Simulation summary

Within DFT (PBEsol), a neutral O interstitial in RuAl2 (Fddd) (24-atom cell, Ru-rich) is found to have a formation energy of -0.51 eV.
A neutral S-site vacancy (V_S) (next to 2 Nb and 1 W) in a sheet of WNbS4 (36-atom supercell, referenced to the pure elements) was studied in DFT (PBE) (remark: doubtful: it includes the strain energy of another functional's geometry), where its formation energy equals 2.53 eV.
Within r2SCAN+rVV10, a neutral Te-site vacancy (V_Te) (site 4 of 6) in Mo4SSeTe6 (Pm, no. 6) (24-atom supercell, referenced to the pure elements) (remark: doubtful: it includes the strain energy of another functional's geometry) is found to have a formation energy of 2.62 eV.
Within SevenNet-0+D3(BJ) (machine-learned potential), a neutral W-site vacancy (V_W) in 2H-tungsten diselenide (24-atom cell, W-rich growth conditions) is found to have a formation energy of 2.87 eV.
A neutral Ti-site vacancy (V_Ti) in α-PtTi (32-atom cell, Ti-rich growth conditions) was studied in r2SCAN meta-GGA, where its formation energy equals 2.27 eV.
A neutral Mg-on-Sn antisite defect (Mg_Sn) in SnMg2SiN4 (I-4, no. 82) (32-atom supercell, referenced to the pure elements) was studied in DFT (PBE) (remark: doubtful: it includes the strain energy of another functional's geometry), where its formation energy equals 1.58 eV.
A neutral S-site vacancy (V_S) (site 3 of 4) in MoWS4 (P-3m1, no. 164) (36-atom supercell, referenced to the pure elements) was studied in MACE-MPA-0 (machine-learned potential) (remark: doubtful: it includes the strain energy of another functional's geometry), where its formation energy equals 2.43 eV.
A neutral Ta-site vacancy (V_Ta) (13-fold site) in Ta5As4 (I4/m, no. 87) (27-atom cell, As-rich growth conditions) was studied in DFT (PBE) (remark: doubtful: it includes the strain energy of another functional's geometry), where its formation energy equals 1.65 eV.
A neutral Mo-site vacancy (V_Mo) (site 1 of 2) in Mo3WN4 (P-3m1, no. 164) (32-atom supercell, referenced to the pure elements) was studied in DFT (PBE), where its formation energy equals 0.66 eV.
A neutral Se vacancy (site 1 of 5) in TeSe5 (P1) (30-atom cell, Te-rich) was studied in MACE-MPA-0 (machine-learned potential) (remark: doubtful: it relaxed to a cell whose proportions differ from the given one's by over 8%), where its formation energy equals 0.68 eV.
Within PBEsol+D3(BJ), a neutral P-site vacancy (V_P) (site 3 of 8) in GaIn3P4 (P3m1, no. 156) (48-atom supercell, referenced to the pure elements) (remark: doubtful: it includes the strain energy of another functional's geometry) is found to have a formation energy of 3.38 eV.
Within revTPSS, a neutral Si-site vacancy (V_Si) in GeSiO4 (P21/c, no. 14) (36-atom supercell, referenced to the pure elements) (remark: doubtful: it includes the strain energy of another functional's geometry) is found to have a formation energy of 14.70 eV.
A neutral Ga-site vacancy (V_Ga) (site 4 of 4) in AlGa4As5 (Cm, no. 8) (30-atom supercell, referenced to the pure elements) was studied in DFT (PBE), where its formation energy equals 3.40 eV.
A neutral Zr-on-Nb antisite defect (Zr_Nb) in Nb3ZrB8 (P6/mmm, no. 191) (24-atom supercell, referenced to the pure elements) was studied in DFT (PBE), where its formation energy equals -0.82 eV.
Within r2SCAN meta-GGA, a neutral Ga-site vacancy (V_Ga) in GaInNAs (R3m, no. 160) (28-atom supercell, referenced to the pure elements) (remark: doubtful: it includes the strain energy of another functional's geometry) is found to have a formation energy of 3.00 eV.
A neutral Se vacancy (site 6 of 7) in Mo4SSe7 (P3m1) (36-atom cell, from the pure elements) was studied in r2SCAN+D3(BJ), where its formation energy equals 3.11 eV.
Within DFT (PBE), a neutral interstitial H atom (H_i) in LuRbO2 (R-3m, no. 166) (28-atom supercell, referenced to the pure elements) is found to have a formation energy of 2.38 eV.
Within PBEsol+D3(BJ), a neutral Ga-site vacancy (V_Ga) (site 2 of 3) in Ga3In3As5Sb (P3m1, no. 156) (36-atom supercell, referenced to the pure elements) (remark: doubtful: it includes the strain energy of another functional's geometry) is found to have a formation energy of 1.43 eV.
A neutral Ge-on-Si antisite defect (Ge_Si) (site 2 of 5) in GeSi5N8 (Pm, no. 6) (28-atom supercell, referenced to the pure elements) was studied in MACE-MPA-0+D3(BJ) (machine-learned potential), where its formation energy equals 2.43 eV.
A neutral O-site vacancy (V_O) (3-fold site) in Nb2LiNaO6 (R3, no. 146) (40-atom supercell, referenced to the pure elements) was studied in r2SCAN+D3(BJ), where its formation energy equals 6.40 eV.
Within DFT (PBE), a neutral Hf-site vacancy (V_Hf) in WHfLi2O6 (R3, no. 146) (40-atom supercell, referenced to the pure elements) is found to have a formation energy of 15.80 eV.
A neutral S-site vacancy (V_S) (next to 3 Cd and 1 Mg) in MgCdS2 (P3m1, no. 156) (36-atom supercell, referenced to the pure elements) was studied in PBE+D3(BJ) (remark: doubtful: it includes the strain energy of another functional's geometry), where its formation energy equals 3.13 eV.
A neutral Sn-site vacancy (V_Sn) in SnZn2GeO6 (R3, no. 146) (40-atom supercell, referenced to the pure elements) was studied in PET-OMat-S (machine-learned potential), where its formation energy equals 8.65 eV.
Within DFT (PBE), a neutral Se-site vacancy (V_Se) (site 1 of 3) in a sheet of Sn2TaS3Se3 (27-atom supercell, referenced to the pure elements) is found to have a formation energy of 1.15 eV.